Simulation summary

HSEsol predicts that ordered In0.5Ga0.5Sb (Cm) (remark: doubtful: it includes the strain energy of another functional's geometry) has an energy measured from that of the Cm ordering with an unlike-pair fraction of 58% of 13.05 meV per atom.
PBEsol gives ordered Cd0.5Zn0.5O (Cm) (Cm atomic arrangement with 50% mixed pairs) an energy measured from that of the Cm ordering with an unlike-pair fraction of 58% of 21.66 meV per atom.
PBEsol+D3(BJ) gives ordered HfSe0.75S1.25 (Cm) (Cm atomic arrangement with 50% mixed pairs) an energy measured from that of the Cm ordering with an unlike-pair fraction of 58% of -0.209 meV per atom.
HSE06+D3(BJ) predicts that ordered Cs0.75Rb1.25O (R3m) (remark: doubtful: it includes the strain energy of another functional's geometry) has an energy measured from that of the Cm ordering with an unlike-pair fraction of 58% of -2.311 meV per atom.